{"compound": "Ag3S4Sb", "space_group": "Pmn2_1", "method": "r2SCAN + SOC", "valence-band spin splitting [meV]": 0.00, "linear spin-splitting coefficient for holes [eV Å]": 0.08, "spin-orbit-induced spin splitting in the conduction band [meV]": 0.00, "conduction-band spin-splitting constant α [eV Å]": 0.07}
{"compound": "NbPt3", "space_group": "P21/m", "method": "r2SCAN", "ρλ product along the least favorable axis [×10⁻¹⁶ Ω m²]": 39.2}